DFT results

According to LAK on r2SCAN geometries, a Ga atom (neighbours O at 1.90, 1.94, 1.96 and 1.97 Å; nearest metal In at 2.94 Å; 1.96 Å from the defect) at an O vacancy with one H 2.8 Å away (charge 0; as H on metal; the missing O was bonded to 1 In, 1 Ga and 2 Zn; the metals nearest to the vacant site are Ga at 2.0 Å, In at 2.0 Å, Zn at 2.2 Å, Zn at 2.5 Å and In at 3.6 Å) in In-Ga-Zn oxide (amorphous, 3:2:1 metal atomic ratio) (remark: not checked against measurements; a learned potential made the glass; it may ionize in a larger cell; the isotropic part lacks core polarization; this form is never the stable one in HSE06) has an isotropic hyperfine parameter for ⁶⁹Ga of 769 MHz, a smallest-magnitude ⁶⁹Ga A-tensor principal value of 735 MHz, a principal ⁶⁹Ga hyperfine coupling constant of intermediate magnitude of 736 MHz and a largest-magnitude ⁶⁹Ga A-tensor principal component of 837 MHz.
According to LAK on r2SCAN geometries, a Ga atom (neighbours O at 1.85, 1.86 and 1.88 Å; nearest metal Zn at 2.89 Å; 1.75 Å from the defect) with the most spin in its sphere at an O vacancy with one H 2.4 Å away (charge 0; as H on metal; the missing O was bonded to 1 Ga and 3 Zn; the metals nearest to the vacant site are Ga at 1.7 Å, Zn at 2.1 Å, Zn at 2.1 Å, Zn at 2.5 Å and Ga at 3.2 Å) in amorphous oxide of Ga and Zn in the atomic ratio 1:5 (remark: not checked against measurements; a learned potential made the glass; the isotropic part lacks core polarization; this form is never the stable one in HSE06) has an isotropic hyperfine parameter for ⁶⁹Ga of 2250 MHz, a smallest-magnitude ⁶⁹Ga A-tensor principal value of 2172 MHz, a principal ⁶⁹Ga hyperfine coupling constant of intermediate magnitude of 2173 MHz and a largest-magnitude ⁶⁹Ga A-tensor principal component of 2405 MHz.
According to LAK on r2SCAN geometries, a Ga atom (neighbours O at 1.86, 1.86, 1.88, 2.09 and 2.14 Å; nearest metal Ga at 3.22 Å; 6.81 Å from the defect) at an O vacancy holding one H (charge 0; as H on metal; the missing O was bonded to 1 In and 2 Ga; nearest metals Ga at 1.7 Å, Ga at 1.7 Å, Zn at 2.9 Å, In at 3.4 Å and Zn at 3.5 Å) in melt-quenched amorphous InGaZnO4 (quench rate 270 K/ps) (remark: not checked against measurements; a learned potential made the glass; the isotropic part lacks core polarization; this form is never the stable one in HSE06) has an isotropic hyperfine parameter for ⁶⁹Ga of 48.0 MHz, a smallest-magnitude ⁶⁹Ga A-tensor principal value of 45.9 MHz, a principal ⁶⁹Ga hyperfine coupling constant of intermediate magnitude of 46.0 MHz and a largest-magnitude ⁶⁹Ga A-tensor principal component of 52.1 MHz.
At the HSE06 on r2SCAN geometries level, a Ga atom (neighbours O at 1.81, 1.83, 1.84 and 1.89 Å; nearest metal Ga at 3.01 Å; 4.98 Å from the defect) at an O vacancy holding one H (charge 0; as H on metal; the missing O was bonded to 2 Ga and 1 Zn; nearest metals Ga at 1.7 Å, Ga at 1.9 Å, Zn at 2.0 Å, Zn at 3.1 Å and Ga at 3.3 Å) in amorphous oxide of Ga and Zn in the atomic ratio 2:1 (remark: not checked against measurements; a learned potential made the glass; it may ionize in a larger cell; this method's Ga and In couplings were 30 to 70% too small in two measured radicals; the isotropic part lacks core polarization; this form is never the stable one in HSE06) shows an isotropic hyperfine parameter for ⁶⁹Ga of 157 MHz, a smallest-magnitude ⁶⁹Ga A-tensor principal value of 153 MHz, a principal ⁶⁹Ga hyperfine coupling constant of intermediate magnitude of 153 MHz and a largest-magnitude ⁶⁹Ga A-tensor principal component of 165 MHz.